First-principles data

Q: What does r2SCAN give for Fe1 S5 U2 (C2/c)?
A: The maximum phonon wavenumber is 341 cm-1, the highest long-wavelength LO phonon frequency ω$_{LO}$ is 339 cm-1, the average phonon frequency ⟨ω⟩ is 184 cm-1, the T$_D$ derived from the average phonon frequency is 353 K, the widest phononic band gap is 0 cm-1 and the ZPVE is 34.2 meV per atom.

Task: estimate the r2SCAN result for LaRhTeO6 (P-31c).
Answer: maximum phonon wavenumber 701 cm-1, average phonon frequency ⟨ω⟩ 371 cm-1, T$_D$ derived from the average phonon frequency 712 K, widest phononic band gap 97 cm-1, ZPVE 69.1 meV per atom and isochoric specific heat capacity (298 K) 0.361 J g⁻¹ K⁻¹

Task: estimate the r2SCAN result for La1 Pt1 (Cmcm).
Answer: maximum phonon wavenumber 146 cm-1, average phonon frequency ⟨ω⟩ 83 cm-1, T$_D$ derived from the average phonon frequency 160 K, widest phononic band gap 0 cm-1, ZPVE 15.5 meV per atom and isochoric specific heat capacity (298 K) 0.147 J g⁻¹ K⁻¹

Task: estimate the r²SCAN+U result for Cr1 O1 (Cccm).
Answer: maximum phonon wavenumber 700 cm-1, highest long-wavelength LO phonon frequency ω$_{LO}$ 698 cm-1, average phonon frequency ⟨ω⟩ 354 cm-1, T$_D$ derived from the average phonon frequency 679 K, widest phononic band gap 20 cm-1 and ZPVE 65.8 meV per atom